First-principles data

crystal, space group, system, theory, remark, result
Li3MnO4, "P-43m, #215", -, r²SCAN+U, -, bulk modulus B 74 GPa
Bi3SbPo2Te4, "R-3m, #166", -, r²SCAN+rVV10, -, E_f -0.18 eV per atom
CaMnFeHfO6, "P2_1, #4", -, r2SCAN, -, modulus of rigidity (G) 77 GPa; elastic modulus (E) 202 GPa
TcFe2P, "I-4, #82", "double counting: fixed, bands: pbesol, kelvin: 600", "PBEsol+DMFT at 600 K with a fixed double counting, paramagnetic", -, PM-state E_gap (DMFT) 0.0 eV; m*/m_DFT from DMFT 2.46; γ per formula unit (DMFT) 34.6 mJ/(mol K²); maximum persistent local magnetic moment along one axis in the paramagnetic state (DMFT) 1.16 μB; largest DMFT instantaneous local moment m_inst along the spin quantisation axis 2.02 μB
ScMg3TiSb4, "C2, #5", -, r²SCAN+rVV10, -, mean atomic volume 26.4 Å³/atom
Sc4Pt4BiSb3, P-43m, (100) surface, r2SCAN, may be polar, γ_surf 1.35 J/m^2
Lu2NiO4, "P2_1/c, #14", -, r²SCAN+U, -, total magnetic moment per atom 0.00 Bohr magnetons per atom
In2TiF6, "P-3m1, #164", -, r²SCAN+U, -, mean atomic volume 16.1 Å³/atom